Calculations on a sheet of Sn3GeO4 in I4mm (1 layer) with rev-vdW-DF2 yield a calculated lowest direct bandgap of 2.770 eV.